DFT results

r2SCAN+rVV10 predicts that distorted cubic TaN(100), bare, with adsorbed CO (adsorbed without dissociation, 0.65/nm²) (remark: the thin slab distorts; the surface is metastable, as it has a lower form; at best metastable, as a reacted form is lower in r2SCAN+rVV10; a bond of the surface opens) has a surface deformation energy of 3.97 eV, an adsorbate strain energy (distortion/interaction analysis) of 0.42 eV, an interaction term of the adsorption energy, with adsorbate and surface in their deformed geometries of -7.01 eV, a nonlocal dispersion contribution to the adsorption energy of -0.26 eV, an adsorption ΔZPE of 0.13 eV and a top harmonic vibrational wavenumber of the adsorbate of 2200 cm-1.
r2SCAN+rVV10 predicts that hexafluoroacetylacetone (enol) adsorbed on Ir(111), with a quarter layer of O in fcc hollows (2×2) (adsorbed without dissociation, 0.98/nm²) (remark: a bond of the surface opens) has a surface deformation energy of 2.32 eV, an adsorbate strain energy (distortion/interaction analysis) of 4.05 eV, an interaction term of the adsorption energy, with adsorbate and surface in their deformed geometries of -8.25 eV and a nonlocal dispersion contribution to the adsorption energy of -0.85 eV.
r2SCAN+rVV10 predicts that RuCp2 adsorbed on hydroxylated α-Al2O3(0001), with 15.3 bridging OH per nm² (adsorbed without dissociation, 0.73/nm²) has a surface deformation energy of 0.02 eV, an adsorbate strain energy (distortion/interaction analysis) of 0.02 eV, an interaction term of the adsorption energy, with adsorbate and surface in their deformed geometries of -0.87 eV and a nonlocal dispersion contribution to the adsorption energy of -0.45 eV.
r2SCAN+rVV10 gives SiHCl3 on an a-Si3N4 slab with 4.3 NH2 and 4.3 NH per nm² (adsorbed without dissociation, 0.86/nm²) (remark: one small patch, and a learned potential made the glass; the surface is metastable, as it has a lower form) a surface deformation energy of 0.29 eV, an adsorbate strain energy (distortion/interaction analysis) of 1.30 eV, an interaction term of the adsorption energy, with adsorbate and surface in their deformed geometries of -2.37 eV, a nonlocal dispersion contribution to the adsorption energy of -0.42 eV, an adsorption ΔZPE of 0.03 eV and a top harmonic vibrational wavenumber of the adsorbate of 2304 cm-1.
r2SCAN+rVV10 predicts that O3 adsorbed on bare anatase TiO2(101) (coverage 0.86 per nm², intact) has a surface deformation energy of 0.06 eV, an adsorbate strain energy (distortion/interaction analysis) of 0.04 eV, an interaction term of the adsorption energy, with adsorbate and surface in their deformed geometries of -0.70 eV, a nonlocal dispersion contribution to the adsorption energy of -0.17 eV, an adsorption ΔZPE of 0.04 eV and a top harmonic vibrational wavenumber of the adsorbate of 1300 cm-1.
r2SCAN+rVV10 gives SiMe3Cl adsorbed on Si(111), with one H on each top Si atom (adsorbed without dissociation, 0.87/nm²) a surface deformation energy of 0.00 eV, an adsorbate strain energy (distortion/interaction analysis) of 0.00 eV, an interaction term of the adsorption energy, with adsorbate and surface in their deformed geometries of -0.27 eV and a nonlocal dispersion contribution to the adsorption energy of -0.23 eV.
r2SCAN+rVV10 gives atomic Cl/Cu(111), clean surface (adsorbate density 1.14 nm^-2) a surface deformation energy of 0.07 eV, an interaction term of the adsorption energy, with adsorbate and surface in their deformed geometries of -3.66 eV, a nonlocal dispersion contribution to the adsorption energy of -0.17 eV, an adsorption ΔZPE of 0.03 eV and a top harmonic vibrational wavenumber of the adsorbate of 274 cm-1.
r2SCAN+rVV10 gives CH2 on amorphous HfO2 with 6.7 OH/nm² (adsorbed without dissociation, 0.84/nm²) (remark: one small patch, and a learned potential made the glass; at best metastable, as a reacted form is lower in r2SCAN+rVV10; a bond of the surface opens) a surface deformation energy of 1.73 eV, an adsorbate strain energy (distortion/interaction analysis) of 0.38 eV, an interaction term of the adsorption energy, with adsorbate and surface in their deformed geometries of -4.54 eV, a nonlocal dispersion contribution to the adsorption energy of -0.17 eV, an adsorption ΔZPE of 0.26 eV and a top harmonic vibrational wavenumber of the adsorbate of 3011 cm-1.